Computed values

| Crystal | Space group | Method | Remark | Share of the crystal's semilocal gap that the face keeps [%] |
|---|---|---|---|---|
| Ba1 O3 Zn2 | Immm | derived from a search for surface states (r2SCAN) | may differ on a face or cut of like energy | 98 |
| Mg2 N3 Ta1 | Cmc21 | derived from a search for surface states (r2SCAN) | - | 96 |